Calculated properties

Crystal	Space group	Case	Method	Undoped Seebeck coefficient at 900 K [μV K⁻¹]
FeB2	Pnma	temperature: 900	a constant relaxation time in r²SCAN	48